Computed values

Compound; Case; Theory; Remark; Result
clean W(110) surface; "reaction Si(OH)(OtBu)3 → Si(OtBu)3* + OH* (Si(OH)(OtBu)3 = tris(tert-butoxy)(hydroxy)silane) at a full inhibitor layer of butanethiol (bound by BuSH → C4H9S* + ½ H2; 6.1 per nm²), in-plane cell area 1.48 nm²"; r2SCAN+rVV10; "not checked against measurements; a surface atom is drawn up, over an unknown barrier; from a constrained structure, not a true saddle; its electronic state is in doubt"; "apparent activation energy relative to the separated reactants 9.54 eV; activation barrier from the adsorbed state 10.18 eV; transition-state destabilization by the inhibitor (positive if raised), inhibited minus uninhibited surface at their respective best sites 11.50 eV"
a-HfO2 with an OH site density of 6.7 sites/nm²; "reaction O-H* + Hf(NO3)4 → O-Hf(NO3)3* + HNO3 at a full inhibitor layer of acetic acid (bound by AcOH + OH* → C2H3O2* + H2O; 6.7 per nm²), less one molecule per cell,, in-plane cell area 1.19 nm²"; optB88-vdW//r2SCAN+rVV10; "not checked against measurements; a surface atom is drawn up, over an unknown barrier; from a constrained structure, not a true saddle; one patch of a glass that a learned potential made"; "apparent activation energy relative to the separated reactants -0.58 eV; activation barrier from the adsorbed state 1.05 eV; transition-state destabilization by the inhibitor (positive if raised), inhibited minus uninhibited surface at their respective best sites 0.94 eV"
bare Cu(111); "reaction HfCp(OMe)3 → Hf(OMe)3* + C5H5* (HfCp(OMe)3 = (cyclopentadienyl)trimethoxohafnium) at a full inhibitor layer of butanethiol (bound by BuSH → C4H9S* + ½ H2; 6.1 per nm²), 1.48 nm² cell"; optB88-vdW//r2SCAN+rVV10; "not checked against measurements; a structure isn't fully relaxed; a surface atom is drawn up, over an unknown barrier; from a constrained structure, not a true saddle; its electronic state is in doubt"; "apparent activation energy relative to the separated reactants 3.35 eV; activation barrier from the adsorbed state 3.97 eV; transition-state destabilization by the inhibitor (positive if raised), inhibited minus uninhibited surface at their respective best sites 3.57 eV"
bare Ru(0001); "reaction Ru(tmm)(CO)3 → C7H5O3Ru* + H* (by C-H scission; Ru(tmm)(CO)3 = tricarbonyl(trimethylenemethane)ruthenium) at a full inhibitor layer of (dimethylamino)dimethyl(octyl)silane (bound by SiMe2(nOct)(NMe2) → SiC12H28N* + ½ H2; 1.9 per nm²), 1.57 nm² cell"; optB88-vdW//r2SCAN+rVV10; "not checked against measurements; an unconfirmed saddle"; "apparent activation energy relative to the separated reactants -0.11 eV; activation barrier from the adsorbed state 1.07 eV; transition-state destabilization by the inhibitor (positive if raised), inhibited minus uninhibited surface at their respective best sites 2.62 eV"
a-SiO2 with an OH site density of 4.1 sites/nm²; "reaction O-H* + AlHMe2 → O-AlHMe* + CH4 (AlHMe2 = hydridodimethylaluminium) at a full inhibitor layer of (dimethylamino)trimethylsilane (bound by SiMe3(NMe2) + H* → SiC3H9* + C2H7N; 2.8 per nm²), in-plane cell area 1.45 nm²"; rev-vdW-DF2//r2SCAN+rVV10; "not checked against measurements; one patch of a glass that a learned potential made; the slab has a lower form"; "apparent activation energy relative to the separated reactants 0.18 eV; activation barrier from the adsorbed state 0.71 eV; transition-state destabilization by the inhibitor (positive if raised), inhibited minus uninhibited surface at their respective best sites 1.05 eV; E(adsorbed products) − E(separated reactants) -1.69 eV; ΔEr for non-interacting reactants going to non-interacting products -1.85 eV"
TiN(111) + 1 ML O (next-layer N sites) + 1/3 ML H (on O); reaction O-H* + Mo(C6H6)2 → O-Mo(C6H6)(C6H6·H)*, in-plane cell area 0.93 nm²; optB88-vdW//r2SCAN+rVV10; "r2SCAN+rVV10 missed its lab check on barriers; a lower path may exist; a structure isn't fully relaxed; the path was followed in a higher electronic state"; apparent activation energy relative to the separated reactants 0.71 eV
a-Al2O3 with an OH site density of 7.2 sites/nm²; "reaction O-H* + MoO2Cl2 → O-MoO2Cl* + HCl at a full inhibitor layer of (dimethylamino)dimethyl(octyl)silane (bound by SiMe2(nOct)(NMe2) + H* → SiC10H23* + C2H7N; 2.7 per nm²), less one molecule per cell,, in-plane cell area 1.11 nm²"; ωB97M-V//r2SCAN+rVV10; "not checked against measurements; one patch of a glass that a learned potential made; the slab has a lower form; the top may be a constrained point on the way into the layer"; apparent activation energy relative to the separated reactants -0.39 eV
disordered RuO2 layer on Ru(0001), with 3.8 OH per nm² (a model of ruthenium's native oxide); reaction HfCpCl3 → Hf(C5H5)Cl2* + Cl* (HfCpCl3 = trichloro(cyclopentadienyl)hafnium), in-plane cell area 1.57 nm²; optB88-vdW//r2SCAN+rVV10; "r2SCAN+rVV10 missed its lab check on barriers; an unconfirmed saddle; its electronic state is in doubt; one patch of a glass that a learned potential made"; apparent activation energy relative to the separated reactants -1.50 eV
bare CoSi2(111), ending in a Si-Co-Si trilayer; "reaction HfCl4 → HfCl3* + Cl* at a full inhibitor layer of butanethiol (bound by BuSH → C4H9S* + H*; 3.6 per nm²), less one molecule per cell,, 1.10 nm² cell"; r2SCAN+rVV10; "not checked against measurements; the top may be a constrained point on the way into the layer"; "apparent activation energy relative to the separated reactants -0.51 eV; transition-state destabilization by the inhibitor (positive if raised), inhibited minus uninhibited surface at their respective best sites 0.58 eV"
amorphous MoO3 slab with a surface OH density of 4.1 per nm², modeling the native oxide on molybdenum; "reaction O-H* + HfCl4 → O-HfCl3* + HCl at a full inhibitor layer of bis(dimethylamino)dimethylsilane (bound by SiMe2(NMe2)2 + H* → SiC4H12N* + C2H7N; 2.0 per nm²), less one molecule per cell,, in-plane cell area 1.46 nm²"; HSE06-D3(BJ)//r2SCAN+rVV10; "not checked against measurements; an unconfirmed saddle; one patch of a glass that a learned potential made"; "apparent activation energy relative to the separated reactants -0.55 eV; activation barrier from the adsorbed state 0.62 eV; transition-state destabilization by the inhibitor (positive if raised), inhibited minus uninhibited surface at their respective best sites -0.04 eV"
a-Si3N4 slab terminated by NH2 (4.3 nm⁻²) and NH (4.3 nm⁻²); "reaction [C6H5O]* + Ru(EtCp)2 → EtCp* + [C6H5O]Ru(EtCp) (Ru(EtCp)2 = bis(ethylcyclopentadienyl)ruthenium) at a full inhibitor layer of phenol (bound by phenol → C6H5O* + H*; 1.7 per nm²), less one molecule per cell,, in-plane cell area 1.16 nm²"; r2SCAN+rVV10; "not checked against measurements; from a constrained structure, not a true saddle; its edge-sharing tetrahedra may be unusually reactive; one patch of a glass that a learned potential made; the slab has a lower form"; "apparent activation energy relative to the separated reactants 4.34 eV; activation barrier from the adsorbed state 5.54 eV"
Si(100)(2×1) saturated with one NH2/H pair per dimer (all NH2 on one side of the row); reaction MoCl5 → MoCl5* (in which the surface's Si-Si bond parts), in-plane cell area 1.18 nm²; optB88-vdW//r2SCAN+rVV10; r2SCAN+rVV10 missed its lab check on barriers; apparent activation energy relative to the separated reactants -0.43 eV
clean Mo(110) surface; "reaction [C12H28NSi]* + Mo(CO)6 → [C12H28NSi]Mo(CO)5* + CO at a full inhibitor layer of (dimethylamino)dimethyl(octyl)silane (bound by SiMe2(nOct)(NMe2) → SiC12H28N* + ½ H2; 2.6 per nm²), in-plane cell area 1.54 nm²"; r2SCAN+rVV10; "not checked against measurements; from a constrained structure, not a true saddle"; "apparent activation energy relative to the separated reactants 1.19 eV; activation barrier from the adsorbed state 1.74 eV"